rev-vdW-DF2 run on transfer of one Cl atom from adsorbed cyclo[CH(SiCl3)CHCHCHCH] to the surface, giving cyclo[CH(SiCl2)CHCHCHCH]*, on the silicon-terminated (110) facet of Mo3Si (remark: DFT didn't follow the whole path) finished: Si-Cl distance in the transition state (breaking bond) = 2.18 Å, magnitude of the transition state's imaginary frequency (rigid slab) = 103 cm-1, net Bader charge on the adsorbate in the transition state = -0.25 e, zero-point correction to the forward barrier = 0.01 eV
rev-vdW-DF2 run on the reaction SiCl2F* → SiClF* + Cl* on Si-terminated hexagonal MoSi2(10-11) (remark: the saddle has no imaginary mode on a rigid slab) finished: Si-Cl distance in the transition state (breaking bond) = 2.38 Å, net Bader charge on the adsorbate in the transition state = -0.54 e, zero-point correction to the forward barrier = -0.01 eV
rev-vdW-DF2 run on the reaction SiCl2* → SiCl* + Cl* on Si-terminated IrSi(011) (axes b < a < c) finished: Si-Cl distance in the transition state (breaking bond) = 3.60 Å, magnitude of the transition state's imaginary frequency (rigid slab) = 126 cm-1, net Bader charge on the adsorbate in the transition state = 0.22 e, zero-point correction to the forward barrier = -0.02 eV
rev-vdW-DF2 run on SiCl2F2(ads) → SiClF2(ads) + Cl(ads) on Si-terminated NiSi2(111) finished: Si-Cl distance in the transition state (breaking bond) = 2.29 Å, magnitude of the transition state's imaginary frequency (rigid slab) = 108 cm-1, net Bader charge on the adsorbate in the transition state = -0.46 e, zero-point correction to the forward barrier = -0.04 eV
rev-vdW-DF2 run on the reaction SiCl3OC(CH3)(CHC(CH3)(O))* → SiCl2OC(CH3)(CHC(CH3)(O))* + Cl* on Ni/Si-terminated NiSi(111) (remark: the saddle is mainly another motion than the bond's breaking) finished: Si-Cl distance in the transition state (breaking bond) = 2.10 Å, magnitude of the transition state's imaginary frequency (rigid slab) = 102 cm-1, net Bader charge on the adsorbate in the transition state = -1.70 e, zero-point correction to the forward barrier = -0.03 eV
rev-vdW-DF2 run on chlorine transfer from adsorbed SiClOC(CH3)(CHC(CH3)(O)) to the Ru/Si-terminated (110) surface of CsCl-structured RuSi (forming SiOC(CH3)(CHC(CH3)(O))* + Cl*) finished: Si-Cl distance in the transition state (breaking bond) = 2.89 Å, magnitude of the transition state's imaginary frequency (rigid slab) = 70 cm-1, net Bader charge on the adsorbate in the transition state = -0.08 e, zero-point correction to the forward barrier = -0.01 eV
rev-vdW-DF2 run on decomposition SiCl3CH3* → SiCl2CH3* + Cl* over MnP-structured RhSi (011), Si termination, axes b < a < c finished: Si-Cl distance in the transition state (breaking bond) = 2.43 Å, magnitude of the transition state's imaginary frequency (rigid slab) = 134 cm-1, net Bader charge on the adsorbate in the transition state = -0.33 e, zero-point correction to the forward barrier = -0.03 eV
rev-vdW-DF2 run on SiClF_ad → SiF_ad + Cl_ad on δ-Ni2Si (100) (Ni-terminated, axes b < a < c) finished: Si-Cl distance in the transition state (breaking bond) = 2.84 Å, magnitude of the transition state's imaginary frequency (rigid slab) = 56 cm-1, net Bader charge on the adsorbate in the transition state = -0.05 e, zero-point correction to the forward barrier = -0.02 eV
rev-vdW-DF2 run on SiH3Cl(ads) → SiH3(ads) + Cl(ads) on Si-terminated Mo5Si3(110) (remark: a lower path, on which other bonds change too, may exist; it probably has a faster way to split) finished: Si-Cl distance in the transition state (breaking bond) = 2.84 Å, magnitude of the transition state's imaginary frequency (rigid slab) = 167 cm-1, net Bader charge on the adsorbate in the transition state = -0.73 e, zero-point correction to the forward barrier = -0.03 eV
rev-vdW-DF2 run on the reaction SiCl* → Cl* + Si* on Si-terminated PtSi(011) (axes b < a < c) finished: Si-Cl distance in the transition state (breaking bond) = 2.35 Å, magnitude of the transition state's imaginary frequency (rigid slab) = 94 cm-1, net Bader charge on the adsorbate in the transition state = 0.11 e, zero-point correction to the forward barrier = -0.02 eV
rev-vdW-DF2 run on surface reaction SiHCl_ads → SiH_ads + Cl_ads on single-crystal Mo(321) finished: Si-Cl distance in the transition state (breaking bond) = 2.34 Å, magnitude of the transition state's imaginary frequency (rigid slab) = 61 cm-1, net Bader charge on the adsorbate in the transition state = -0.70 e, zero-point correction to the forward barrier = -0.02 eV
rev-vdW-DF2 run on surface reaction SiH2Cl2_ads → SiH2Cl_ads + Cl_ads on single-crystal Rh(211) (remark: it probably has a faster way to split; the saddle is mainly another motion than the bond's breaking; further bonds break past the saddle) finished: Si-Cl distance in the transition state (breaking bond) = 2.12 Å, magnitude of the transition state's imaginary frequency (rigid slab) = 73 cm-1, net Bader charge on the adsorbate in the transition state = 0.02 e, zero-point correction to the forward barrier = -0.02 eV
rev-vdW-DF2 run on SiClF(ads) → SiF(ads) + Cl(ads) on Si-terminated CoSi2(111) finished: Si-Cl distance in the transition state (breaking bond) = 2.80 Å, magnitude of the transition state's imaginary frequency (rigid slab) = 91 cm-1, net Bader charge on the adsorbate in the transition state = -0.44 e, zero-point correction to the forward barrier = -0.03 eV
rev-vdW-DF2 run on SiClF3* → SiF3* + Cl* on C49 TiSi2(021) (Si-terminated, a < c < b setting) (remark: the saddle is mainly another motion than the bond's breaking) finished: Si-Cl distance in the transition state (breaking bond) = 2.08 Å, magnitude of the transition state's imaginary frequency (rigid slab) = 60 cm-1, net Bader charge on the adsorbate in the transition state = -0.34 e, zero-point correction to the forward barrier = -0.03 eV
rev-vdW-DF2 run on SiClF3(ads) → SiF3(ads) + Cl(ads) on Si-terminated TaSi2(10-12) finished: Si-Cl distance in the transition state (breaking bond) = 2.15 Å, magnitude of the transition state's imaginary frequency (rigid slab) = 84 cm-1, net Bader charge on the adsorbate in the transition state = -0.25 e, zero-point correction to the forward barrier = -0.03 eV
rev-vdW-DF2 run on surface reaction SiCl(CH3)2_ads → Si(CH3)2_ads + Cl_ads on single-crystal W(110) finished: Si-Cl distance in the transition state (breaking bond) = 2.38 Å, magnitude of the transition state's imaginary frequency (rigid slab) = 47 cm-1, net Bader charge on the adsorbate in the transition state = -0.42 e, zero-point correction to the forward barrier = -0.01 eV
rev-vdW-DF2 run on surface reaction SiCl3CH3_ads → SiCl2CH3_ads + Cl_ads on single-crystal Ir(111) finished: Si-Cl distance in the transition state (breaking bond) = 2.14 Å, magnitude of the transition state's imaginary frequency (rigid slab) = 96 cm-1, net Bader charge on the adsorbate in the transition state = 0.07 e, zero-point correction to the forward barrier = -0.01 eV
rev-vdW-DF2 run on elementary step *SiCl → *Cl + *Si on Ni(111) finished: Si-Cl distance in the transition state (breaking bond) = 2.47 Å, magnitude of the transition state's imaginary frequency (rigid slab) = 78 cm-1, net Bader charge on the adsorbate in the transition state = 0.16 e, zero-point correction to the forward barrier = -0.03 eV
rev-vdW-DF2 run on surface reaction SiHCl3_ads → SiHCl2_ads + Cl_ads on single-crystal Cu(111) finished: Si-Cl distance in the transition state (breaking bond) = 2.14 Å, magnitude of the transition state's imaginary frequency (rigid slab) = 157 cm-1, net Bader charge on the adsorbate in the transition state = -0.26 e, zero-point correction to the forward barrier = -0.03 eV
rev-vdW-DF2 run on dissociation of adsorbed SiH2Cl2 into adsorbed SiH2Cl and Cl on the Co/Si-terminated CoSi(100) surface (remark: it probably has a faster way to split) finished: Si-Cl distance in the transition state (breaking bond) = 2.92 Å, magnitude of the transition state's imaginary frequency (rigid slab) = 36 cm-1, net Bader charge on the adsorbate in the transition state = -0.44 e, zero-point correction to the forward barrier = -0.01 eV
rev-vdW-DF2 run on reaction SiCl3CH3* → SiCl2CH3* + Cl* on Si-terminated ZrSi2(021) (axes c < a < b) (remark: DFT didn't follow the whole path) finished: Si-Cl distance in the transition state (breaking bond) = 2.13 Å, magnitude of the transition state's imaginary frequency (rigid slab) = 77 cm-1, net Bader charge on the adsorbate in the transition state = -0.19 e, zero-point correction to the forward barrier = -0.02 eV
rev-vdW-DF2 run on SiCl2(ads) → SiCl(ads) + Cl(ads) on Si-terminated NbSi2(10-12) finished: Si-Cl distance in the transition state (breaking bond) = 2.34 Å, magnitude of the transition state's imaginary frequency (rigid slab) = 31 cm-1, net Bader charge on the adsorbate in the transition state = -0.60 e, zero-point correction to the forward barrier = -0.02 eV
rev-vdW-DF2 run on SiCl2I* dissociation to SiClI* + Cl* over Si-terminated HfSi(210) (lattice constants b < c < a) finished: Si-Cl distance in the transition state (breaking bond) = 2.98 Å, magnitude of the transition state's imaginary frequency (rigid slab) = 70 cm-1, net Bader charge on the adsorbate in the transition state = -0.90 e, zero-point correction to the forward barrier = -0.01 eV
rev-vdW-DF2 run on SiClCH3* dissociation to SiCH3* + Cl* over Si-terminated TiSi(210) (lattice constants b < c < a) finished: Si-Cl distance in the transition state (breaking bond) = 2.74 Å, magnitude of the transition state's imaginary frequency (rigid slab) = 70 cm-1, net Bader charge on the adsorbate in the transition state = -0.55 e, zero-point correction to the forward barrier = -0.01 eV